Sc2GaAlC [P4/mmm] by r2SCAN meta-GGA (remark: metallic, and in good metals electrons carry most of the heat) → ratio of bulk modulus to shear modulus 1.23, longitudinal elastic wave velocity (v<sub>l</sub>) 7.67 km/s, transverse sound velocity 4.79 km/s, Debye sound velocity v<sub>D</sub> 5.28 km/s, Debye temperature T<sub>D</sub> 624 K, theoretical minimum κ<sub>L</sub> 1.5 W/(m K)
LaYRuCu [F-43m] by r2SCAN meta-GGA (remark: metallic, and in good metals electrons carry most of the heat) → ratio of bulk modulus to shear modulus 3.44, longitudinal elastic wave velocity (v<sub>l</sub>) 3.97 km/s, transverse sound velocity 1.82 km/s, Debye sound velocity v<sub>D</sub> 2.05 km/s, Debye temperature T<sub>D</sub> 219 K, theoretical minimum κ<sub>L</sub> 0.55 W/(m K)
Ba3ZnIr2O9 [P63/mmc] by r2SCAN meta-GGA → ratio of bulk modulus to shear modulus 2.55, longitudinal elastic wave velocity (v<sub>l</sub>) 4.82 km/s, transverse sound velocity 2.45 km/s, Debye sound velocity v<sub>D</sub> 2.74 km/s, Debye temperature T<sub>D</sub> 342 K, theoretical minimum κ<sub>L</sub> 0.95 W/(m K)
Sc<sub>4</sub>Pd<sub>2</sub>AgAu intermetallic [R-3m] by r2SCAN meta-GGA (remark: metallic, and in good metals electrons carry most of the heat) → ratio of bulk modulus to shear modulus 3.44, longitudinal elastic wave velocity (v<sub>l</sub>) 4.47 km/s, transverse sound velocity 2.05 km/s, Debye sound velocity v<sub>D</sub> 2.31 km/s, Debye temperature T<sub>D</sub> 259 K, theoretical minimum κ<sub>L</sub> 0.68 W/(m K)
Mg<sub>2</sub>ZrNi intermetallic [P4mm] by r2SCAN meta-GGA (remark: metallic, and in good metals electrons carry most of the heat) → ratio of bulk modulus to shear modulus 1.83, longitudinal elastic wave velocity (v<sub>l</sub>) 4.99 km/s, transverse sound velocity 2.81 km/s, Debye sound velocity v<sub>D</sub> 3.12 km/s, Debye temperature T<sub>D</sub> 349 K, theoretical minimum κ<sub>L</sub> 0.83 W/(m K)
MoCrRuPt intermetallic [Pmmm] by r2SCAN meta-GGA (remark: metallic, and in good metals electrons carry most of the heat) → ratio of bulk modulus to shear modulus 1.79, longitudinal elastic wave velocity (v<sub>l</sub>) 5.70 km/s, transverse sound velocity 3.22 km/s, Debye sound velocity v<sub>D</sub> 3.58 km/s, Debye temperature T<sub>D</sub> 440 K, theoretical minimum κ<sub>L</sub> 1.1 W/(m K)
C<sub>3</sub>H<sub>9</sub>Br<sub>3</sub>P<sub>2</sub> [P2<sub>1</sub>/c] by r²SCAN+rVV10 → ratio of bulk modulus to shear modulus 2.12, longitudinal elastic wave velocity (v<sub>l</sub>) 2.75 km/s, transverse sound velocity 1.48 km/s, Debye sound velocity v<sub>D</sub> 1.65 km/s, Debye temperature T<sub>D</sub> 206 K, theoretical minimum κ<sub>L</sub> 0.56 W/(m K)
Sc<sub>3</sub>Mn<sub>2</sub>Co<sub>7</sub> intermetallic [R-3m] by r2SCAN meta-GGA (remark: metallic, and in good metals electrons carry most of the heat) → ratio of bulk modulus to shear modulus 3.42, longitudinal elastic wave velocity (v<sub>l</sub>) 5.36 km/s, transverse sound velocity 2.46 km/s, Debye sound velocity v<sub>D</sub> 2.77 km/s, Debye temperature T<sub>D</sub> 344 K, theoretical minimum κ<sub>L</sub> 0.99 W/(m K)
calcium indium gallium fluoride CaInGaF<sub>6</sub> [P312] by r2SCAN meta-GGA → ratio of bulk modulus to shear modulus 3.77, longitudinal elastic wave velocity (v<sub>l</sub>) 3.53 km/s, transverse sound velocity 1.56 km/s, Debye sound velocity v<sub>D</sub> 1.76 km/s, Debye temperature T<sub>D</sub> 203 K, theoretical minimum κ<sub>L</sub> 0.55 W/(m K)
Ge3Te2Se [P3m1] by r²SCAN+rVV10 → ratio of bulk modulus to shear modulus 1.44, longitudinal elastic wave velocity (v<sub>l</sub>) 3.57 km/s, transverse sound velocity 2.15 km/s, Debye sound velocity v<sub>D</sub> 2.37 km/s, Debye temperature T<sub>D</sub> 240 K, theoretical minimum κ<sub>L</sub> 0.50 W/(m K)
V<sub>2</sub>WMn intermetallic [P4/mmm] by r2SCAN meta-GGA (remark: metallic, and in good metals electrons carry most of the heat) → ratio of bulk modulus to shear modulus 1.40, longitudinal elastic wave velocity (v<sub>l</sub>) 5.36 km/s, transverse sound velocity 3.24 km/s, Debye sound velocity v<sub>D</sub> 3.58 km/s, Debye temperature T<sub>D</sub> 443 K, theoretical minimum κ<sub>L</sub> 1.1 W/(m K)
yttrium titanium iridium oxide YTiIrO<sub>6</sub> [C2/c] by r2SCAN meta-GGA → ratio of bulk modulus to shear modulus 2.59, longitudinal elastic wave velocity (v<sub>l</sub>) 6.26 km/s, transverse sound velocity 3.16 km/s, Debye sound velocity v<sub>D</sub> 3.55 km/s, Debye temperature T<sub>D</sub> 458 K, theoretical minimum κ<sub>L</sub> 1.3 W/(m K)
hafnium zirconium nickel arsenide HfZrNiAs [P2<sub>1</sub>/m] by r2SCAN meta-GGA (remark: metallic, and in good metals electrons carry most of the heat) → ratio of bulk modulus to shear modulus 1.75, longitudinal elastic wave velocity (v<sub>l</sub>) 5.35 km/s, transverse sound velocity 3.04 km/s, Debye sound velocity v<sub>D</sub> 3.38 km/s, Debye temperature T<sub>D</sub> 389 K, theoretical minimum κ<sub>L</sub> 0.95 W/(m K)
MgInF5 [C2/c] by r2SCAN meta-GGA → ratio of bulk modulus to shear modulus 2.25, longitudinal elastic wave velocity (v<sub>l</sub>) 5.94 km/s, transverse sound velocity 3.14 km/s, Debye sound velocity v<sub>D</sub> 3.51 km/s, Debye temperature T<sub>D</sub> 443 K, theoretical minimum κ<sub>L</sub> 1.2 W/(m K)
YMn2Ga5 [I4/mmm] by r2SCAN meta-GGA (remark: metallic, and in good metals electrons carry most of the heat) → ratio of bulk modulus to shear modulus 1.38, longitudinal elastic wave velocity (v<sub>l</sub>) 4.89 km/s, transverse sound velocity 2.97 km/s, Debye sound velocity v<sub>D</sub> 3.28 km/s, Debye temperature T<sub>D</sub> 382 K, theoretical minimum κ<sub>L</sub> 0.92 W/(m K)
Ba<sub>2</sub>IrPdGa<sub>6</sub> intermetallic [R-3m] by r2SCAN meta-GGA (remark: metallic, and in good metals electrons carry most of the heat) → ratio of bulk modulus to shear modulus 2.07, longitudinal elastic wave velocity (v<sub>l</sub>) 4.16 km/s, transverse sound velocity 2.25 km/s, Debye sound velocity v<sub>D</sub> 2.51 km/s, Debye temperature T<sub>D</sub> 266 K, theoretical minimum κ<sub>L</sub> 0.61 W/(m K)
PdCu3Zn4 [I4/mmm] by r2SCAN meta-GGA (remark: metallic, and in good metals electrons carry most of the heat) → ratio of bulk modulus to shear modulus 3.25, longitudinal elastic wave velocity (v<sub>l</sub>) 4.68 km/s, transverse sound velocity 2.18 km/s, Debye sound velocity v<sub>D</sub> 2.46 km/s, Debye temperature T<sub>D</sub> 312 K, theoretical minimum κ<sub>L</sub> 0.92 W/(m K)
ZrTiV<sub>4</sub> intermetallic [I-4m2] by r2SCAN meta-GGA (remark: metallic, and in good metals electrons carry most of the heat) → ratio of bulk modulus to shear modulus 8.65, longitudinal elastic wave velocity (v<sub>l</sub>) 4.68 km/s, transverse sound velocity 1.48 km/s, Debye sound velocity v<sub>D</sub> 1.69 km/s, Debye temperature T<sub>D</sub> 199 K, theoretical minimum κ<sub>L</sub> 0.67 W/(m K)
magnesium nickel aluminum oxide MgNiAl<sub>4</sub>O<sub>8</sub> [R3m] by r²SCAN+U → ratio of bulk modulus to shear modulus 1.91, longitudinal elastic wave velocity (v<sub>l</sub>) 9.36 km/s, transverse sound velocity 5.20 km/s, Debye sound velocity v<sub>D</sub> 5.79 km/s, Debye temperature T<sub>D</sub> 817 K, theoretical minimum κ<sub>L</sub> 2.5 W/(m K)
La2CoRhN [P4/mmm] by r2SCAN meta-GGA (remark: metallic, and in good metals electrons carry most of the heat) → ratio of bulk modulus to shear modulus 2.72, longitudinal elastic wave velocity (v<sub>l</sub>) 4.57 km/s, transverse sound velocity 2.27 km/s, Debye sound velocity v<sub>D</sub> 2.55 km/s, Debye temperature T<sub>D</sub> 283 K, theoretical minimum κ<sub>L</sub> 0.70 W/(m K)
BaSr<sub>5</sub>Ca<sub>2</sub> intermetallic [Pbam] by r2SCAN meta-GGA (remark: metallic, and in good metals electrons carry most of the heat) → ratio of bulk modulus to shear modulus 2.16, longitudinal elastic wave velocity (v<sub>l</sub>) 2.79 km/s, transverse sound velocity 1.49 km/s, Debye sound velocity v<sub>D</sub> 1.67 km/s, Debye temperature T<sub>D</sub> 131 K, theoretical minimum κ<sub>L</sub> 0.22 W/(m K)
strontium manganese oxide Sr<sub>2</sub>MnO<sub>4</sub> [I4/mmm] by r²SCAN+U → ratio of bulk modulus to shear modulus 1.62, longitudinal elastic wave velocity (v<sub>l</sub>) 6.79 km/s, transverse sound velocity 3.95 km/s, Debye sound velocity v<sub>D</sub> 4.38 km/s, Debye temperature T<sub>D</sub> 558 K, theoretical minimum κ<sub>L</sub> 1.5 W/(m K)
Nb<sub>6</sub>WRh intermetallic [I4/mmm] by r2SCAN meta-GGA (remark: metallic, and in good metals electrons carry most of the heat) → ratio of bulk modulus to shear modulus 2.75, longitudinal elastic wave velocity (v<sub>l</sub>) 5.48 km/s, transverse sound velocity 2.71 km/s, Debye sound velocity v<sub>D</sub> 3.04 km/s, Debye temperature T<sub>D</sub> 351 K, theoretical minimum κ<sub>L</sub> 0.91 W/(m K)
Na<sub>5</sub>CuO<sub>2</sub>Te [P4/mmm] by r2SCAN meta-GGA → ratio of bulk modulus to shear modulus 2.13, longitudinal elastic wave velocity (v<sub>l</sub>) 4.37 km/s, transverse sound velocity 2.35 km/s, Debye sound velocity v<sub>D</sub> 2.62 km/s, Debye temperature T<sub>D</sub> 285 K, theoretical minimum κ<sub>L</sub> 0.68 W/(m K)
Ti<sub>3</sub>TaSn<sub>2</sub> intermetallic [Cmmm] by r2SCAN meta-GGA (remark: metallic, and in good metals electrons carry most of the heat) → ratio of bulk modulus to shear modulus 2.30, longitudinal elastic wave velocity (v<sub>l</sub>) 4.91 km/s, transverse sound velocity 2.58 km/s, Debye sound velocity v<sub>D</sub> 2.88 km/s, Debye temperature T<sub>D</sub> 326 K, theoretical minimum κ<sub>L</sub> 0.81 W/(m K)
hafnium nickel gallium antimonide Hf<sub>2</sub>Ni<sub>2</sub>GaSb [I-42d] by r2SCAN meta-GGA → ratio of bulk modulus to shear modulus 1.65, longitudinal elastic wave velocity (v<sub>l</sub>) 4.98 km/s, transverse sound velocity 2.88 km/s, Debye sound velocity v<sub>D</sub> 3.20 km/s, Debye temperature T<sub>D</sub> 366 K, theoretical minimum κ<sub>L</sub> 0.88 W/(m K)
TiVAu intermetallic [P4/nmm] by r2SCAN meta-GGA (remark: metallic, and in good metals electrons carry most of the heat) → ratio of bulk modulus to shear modulus 2.53, longitudinal elastic wave velocity (v<sub>l</sub>) 4.46 km/s, transverse sound velocity 2.27 km/s, Debye sound velocity v<sub>D</sub> 2.54 km/s, Debye temperature T<sub>D</sub> 299 K, theoretical minimum κ<sub>L</sub> 0.78 W/(m K)
MgPd4Ga3 [R3] by r2SCAN meta-GGA (remark: metallic, and in good metals electrons carry most of the heat) → ratio of bulk modulus to shear modulus 3.50, longitudinal elastic wave velocity (v<sub>l</sub>) 4.56 km/s, transverse sound velocity 2.08 km/s, Debye sound velocity v<sub>D</sub> 2.34 km/s, Debye temperature T<sub>D</sub> 283 K, theoretical minimum κ<sub>L</sub> 0.80 W/(m K)
potassium selenate tellurate (K<sub>2</sub>(H<sub>6</sub>TeO<sub>6</sub>)(SeO<sub>4</sub>)) [C2/c] by r2SCAN meta-GGA → ratio of bulk modulus to shear modulus 2.34, longitudinal elastic wave velocity (v<sub>l</sub>) 3.69 km/s, transverse sound velocity 1.93 km/s, Debye sound velocity v<sub>D</sub> 2.16 km/s, Debye temperature T<sub>D</sub> 278 K, theoretical minimum κ<sub>L</sub> 0.79 W/(m K)
FeRh<sub>5</sub>Zn<sub>4</sub> intermetallic [P4/mmm] by r2SCAN meta-GGA (remark: metallic, and in good metals electrons carry most of the heat) → ratio of bulk modulus to shear modulus 2.28, longitudinal elastic wave velocity (v<sub>l</sub>) 5.53 km/s, transverse sound velocity 2.91 km/s, Debye sound velocity v<sub>D</sub> 3.26 km/s, Debye temperature T<sub>D</sub> 409 K, theoretical minimum κ<sub>L</sub> 1.1 W/(m K)
La3Cu4Zn7 [C2/m] by r2SCAN meta-GGA (remark: metallic, and in good metals electrons carry most of the heat) → ratio of bulk modulus to shear modulus 2.75, longitudinal elastic wave velocity (v<sub>l</sub>) 3.99 km/s, transverse sound velocity 1.98 km/s, Debye sound velocity v<sub>D</sub> 2.22 km/s, Debye temperature T<sub>D</sub> 251 K, theoretical minimum κ<sub>L</sub> 0.64 W/(m K)
ZrTi<sub>2</sub>In intermetallic [P4/mmm] by r2SCAN meta-GGA (remark: metallic, and in good metals electrons carry most of the heat) → ratio of bulk modulus to shear modulus 3.18, longitudinal elastic wave velocity (v<sub>l</sub>) 4.66 km/s, transverse sound velocity 2.19 km/s, Debye sound velocity v<sub>D</sub> 2.47 km/s, Debye temperature T<sub>D</sub> 272 K, theoretical minimum κ<sub>L</sub> 0.69 W/(m K)